{"compound": "Nb₅Sn", "space_group": "#10", "method": "mTASK", "density of states within about 0.4 eV of the Fermi level [states/eV per atom]": 0.724}
{"compound": "In₆Bi₃Pt", "space_group": "#8", "method": "HSE06", "density of states within about 0.4 eV of the Fermi level [states/eV per atom]": 0.387}
{"compound": "Sc₈LiMg₃", "space_group": "#8", "method": "r²SCAN", "density of states within about 0.4 eV of the Fermi level [states/eV per atom]": 1.235, "highest zone-centre vibration of the computed cell [cm⁻¹]": 316.3, "energy of mixing from Sc2Mg and Sc2Li in the Cmcm structure [meV/atom]": 5.454}
{"compound": "V₄C₂AsP₃", "space_group": "#6", "method": "BEEF-vdW", "density of states within about 0.4 eV of the Fermi level [states/eV per atom]": 0.476}
{"compound": "TaNbC₂", "space_group": "#174", "method": "SCAN", "density of states within about 0.4 eV of the Fermi level [states/eV per atom]": 0.452}
{"compound": "PdAuCuIn", "space_group": "#2", "method": "SG4", "density of states within about 0.4 eV of the Fermi level [states/eV per atom]": 0.339}
{"compound": "MoAlSb", "space_group": "#107", "method": "SG4", "density of states within about 0.4 eV of the Fermi level [states/eV per atom]": 0.173}
{"compound": "La₂Ru₂SiGe", "space_group": "#74", "method": "vdW-DF3-opt2", "density of states within about 0.4 eV of the Fermi level [states/eV per atom]": 0.706, "energy of mixing from LaRuGe and LaRuSi in the P4/nmm structure [meV/atom]": -0.287}
{"compound": "Zr₂Fe₂Ga", "space_group": "#12", "method": "HISS", "density of states within about 0.4 eV of the Fermi level [states/eV per atom]": 0.357}
{"compound": "Nb₂TiSnS₈", "space_group": "#2", "system": "+1.5% uniaxial strain along [001]", "method": "rVV10", "density of states within about 0.4 eV of the Fermi level [states/eV per atom]": 0.422, "energy relative to the unstrained cell [meV/atom]": 1.572, "uniaxial stress, positive in tension [GPa]": 1.598}
{"compound": "ZrTi2Nb6", "space_group": "Fmmm", "method": "rev-vdW-DF2", "density of states within about 0.4 eV of the Fermi level [states/eV per atom]": 1.512}
{"compound": "FeCo₂Ge", "space_group": "#123", "method": "r²SCAN", "density of states within about 0.4 eV of the Fermi level [states/eV per atom]": 0.272, "spin polarisation near the Fermi level [%]": 15.27, "highest zone-centre vibration of the computed cell [cm⁻¹]": 298.5, "largest spin moment on one atom [μB]": 3.140}
{"compound": "Ca₂Pt₂Ga", "space_group": "#12", "method": "r²SCAN", "density of states within about 0.4 eV of the Fermi level [states/eV per atom]": 0.403}
{"compound": "CuNiO2", "space_group": "C2/m", "method": "PBEsol+SOC", "density of states within about 0.4 eV of the Fermi level [states/eV per atom]": 0.510, "largest spin moment on one atom [μB]": 0.767, "largest orbital moment on one atom, in size [μB]": 0.055}
{"compound": "MnCoAs4", "space_group": "P2/m", "method": "rVV10", "density of states within about 0.4 eV of the Fermi level [states/eV per atom]": 0.422, "spin polarisation near the Fermi level [%]": -41.74, "largest spin moment on one atom [μB]": 0.607}
{"compound": "NbRhSb", "space_group": "F-43m", "method": "AM05", "density of states within about 0.4 eV of the Fermi level [states/eV per atom]": 1.149, "largest spin moment on one atom [μB]": 0.000}
{"compound": "Ta₂NiAl₃", "space_group": "#194", "method": "SOGGA", "density of states within about 0.4 eV of the Fermi level [states/eV per atom]": 0.446}
{"compound": "Ir₆Zn₃ZrAl₂", "space_group": "#71", "method": "N12", "density of states within about 0.4 eV of the Fermi level [states/eV per atom]": 0.239, "energy of mixing from Ir2ZnAl and Ir2ZnZr in the Fm-3m structure [meV/atom]": -9.561}
{"compound": "RuO2", "space_group": "Pa-3", "method": "vdW-DF3-opt2", "density of states within about 0.4 eV of the Fermi level [states/eV per atom]": 0.565}
{"compound": "Sr₂IrPtN₂", "space_group": "#47", "method": "optB86b-vdW", "density of states within about 0.4 eV of the Fermi level [states/eV per atom]": 0.306}
{"compound": "Sc₃CoAl₃SiGe", "space_group": "#174", "method": "r²SCAN", "density of states within about 0.4 eV of the Fermi level [states/eV per atom]": 0.327, "highest zone-centre vibration of the computed cell [cm⁻¹]": 389.0, "energy of mixing from Sc3CoAl3Ge2 and Sc3CoAl3Si2 in the P-62m structure [meV/atom]": 0.014}
{"compound": "HfSc3Ta4Ga4", "space_group": "I4mm", "system": "-4.5% uniaxial strain along [100], other dimensions held", "method": "PBEsol", "density of states within about 0.4 eV of the Fermi level [states/eV per atom]": 0.770, "energy relative to the unstrained cell [meV/atom]": 35.46, "uniaxial stress, positive in tension [GPa]": -14.01}
{"compound": "SrCu2O3", "space_group": "Pmmn", "system": "-1.5% uniaxial strain along [001], other dimensions held", "method": "HSE12s", "density of states within about 0.4 eV of the Fermi level [states/eV per atom]": 0.239, "energy relative to the unstrained cell [meV/atom]": 1.099, "uniaxial stress, positive in tension [GPa]": -1.786}
{"compound": "Hg₄Cu₄As₃P", "space_group": "#107", "method": "PBEsol", "density of states within about 0.4 eV of the Fermi level [states/eV per atom]": 0.335}